{"compound": "monoclinic CaCuIn4", "space_group": "P2_1/m", "system": "neutral copper-site vacancy, supercell size: 24 atoms", "method": "HSE06", "average DOS within approximately ±0.4 eV of the Fermi level [states/eV per atom]": 0.275}
{"compound": "tetragonal MgIr2In", "space_group": "P4/mmm", "system": "neutral interstitial hydrogen, vs. pure elements, 32 atoms/cell", "method": "BEEF-vdW", "remark": "doubtful: it includes the strain energy of another functional's geometry", "E_form [eV]": 0.25}
{"compound": "trigonal Fe2Te", "space_group": "P-3m1", "method": "HSE06+D3(BJ)", "average DOS within approximately ±0.4 eV of the Fermi level [states/eV per atom]": 0.196, "degree of spin polarisation around EF [%]": -69.49, "largest local magnetic moment (spin contribution) [μ_B]": 3.068}
{"compound": "orthorhombic Cs2TiP2", "space_group": "Ibam", "system": "vanadium atom occupying a titanium lattice site, 1/6 substitution", "method": "r2SCAN", "total spin magnetic moment of the cell [μ_B]": 1, "largest local magnetic moment (spin contribution) [μ_B]": 0.831}
{"compound": "rhombohedral Ni3Cu", "space_group": "R-3m", "system": "(11-20) surface plane, t_film = 7.4 Å", "method": "PBEsol", "average DOS within approximately ±0.2 eV of the Fermi level [states/eV per atom]": 1.451, "degree of spin polarisation around EF [%]": -77.97, "largest local magnetic moment (spin contribution) [μ_B]": 0.780}
{"compound": "rhombohedral TiCoPtAl", "space_group": "R3m", "system": "gold atom occupying a platinum lattice site, 1/8 substitution", "method": "HSE06", "remark": "doubtful", "total spin magnetic moment of the cell [μ_B]": 0.250, "largest local magnetic moment (spin contribution) [μ_B]": 1.818}
{"compound": "tetragonal ordered W0.5Mo0.5Al", "space_group": "P4mm", "method": "HSE06", "remark": "doubtful: it includes the strain energy of another functional's geometry", "formation enthalpy [eV/atom]": -0.19}
{"compound": "As2S2O", "space_group": "C2", "method": "LDA", "remark": "doubtful", "hole effective mass (harmonic mean over directions) [m0]": 1.662}